Calculated properties

## lacunar spinel GaSe8V4 [F-43m]
SCAN results
remark: doubtful: it includes the strain energy of another functional's geometry
formation energy: -0.87 eV atom⁻¹

## Ho-Co-Pb compound Ho5CoPb3 [P6_3/mcm]
DFT (PBE) results
formation energy: -0.47 eV atom⁻¹

## YInB2N4 [Pmmm]
PET-MAD-S 1.6 (machine-learned potential) results
formation energy: 0.74 eV atom⁻¹

## Al2NCl [P3m1]
rVV10 results
formation energy: -0.81 eV atom⁻¹

## C2N3Nb3Ta2 [Amm2]
rev-vdW-DF2 results
remark: doubtful: it includes the strain energy of another functional's geometry
formation energy: -0.98 eV atom⁻¹

## Ag-Ga compound AgGa4 [Ccce]
r2SCAN meta-GGA results
formation energy: 0.09 eV atom⁻¹

## titanium platinum selenide (TiPt3Se8) [C2/m]
r2SCAN meta-GGA results
remark: doubtful: it includes the strain energy of another functional's geometry
formation energy: -0.62 eV atom⁻¹

## FeGe3SSeTe2 [Pm]
PET-OMat-S (machine-learned potential) results
remark: not the ground state
formation energy: -0.03 eV atom⁻¹

## tin copper oxide (SnCuO2) [P4/nmm]
DFT-LDA results
formation energy: -0.97 eV atom⁻¹

## AlB5N3Sb3 [Pm]
DFT (PBE) results
formation energy: 0.25 eV atom⁻¹

## FeNiB8 [C2/m]
DFT (PBEsol) results
formation energy: 0.05 eV atom⁻¹

## Co3Ag3Sn2 [Pmm2]
MACE-MPA-0 (machine-learned potential) results
formation energy: 0.22 eV atom⁻¹

## Se3TeTi4 [P-6m2]
SevenNet-0 (machine-learned potential) results
formation energy: -0.98 eV atom⁻¹

## lead zinc telluride (PbZnTe2) [P3m1]
DFT (PBE) results
formation energy: -0.31 eV atom⁻¹

## Bi3Ca2Mg4P [P3m1]
r2SCAN meta-GGA results
formation energy: -0.77 eV atom⁻¹

## AlCuO6Si2 [C2/c]
DFT (PBE) results
formation energy: -2.35 eV atom⁻¹

## indium silver oxide (InAgO) [P4/mmm]
DFT (PBEsol) results
formation energy: -0.26 eV atom⁻¹

## zinc-blende NbN [F-43m]
DFT (PBEsol) results
formation energy: -1.08 eV atom⁻¹
experimental value: NbN (phase not stated): formation enthalpy = -236.4 kJ/mol (298.15 K)

## Ti-Mg compound TiMg [P-6m2]
DFT (PBE) results
formation energy: 0.22 eV atom⁻¹

## InS (indium monosulfide) [P-6m2]
PBE+D3(BJ) results
formation energy: -0.60 eV atom⁻¹
experimental value: InS (Pnnm): formation enthalpy = -138.1 kJ/mol (298.15 K)

## titanium nickel silicide (Ti3NiSi4) [Pm]
DFT (PBE) results
remark: doubtful: it includes the strain energy of another functional's geometry
formation energy: -0.54 eV atom⁻¹

## CaHfAg7Hg3 [Pm]
DFT (PBEsol) results
formation energy: -0.08 eV atom⁻¹

## Co-Ag-Cu compound Co4AgCu3 [I4/mmm]
DFT (PBE) results
formation energy: 0.28 eV atom⁻¹

## InTaO4 (indium tantalate) [Cmmm]
PW91 results
remark: doubtful: it includes the strain energy of another functional's geometry
formation energy: -2.33 eV atom⁻¹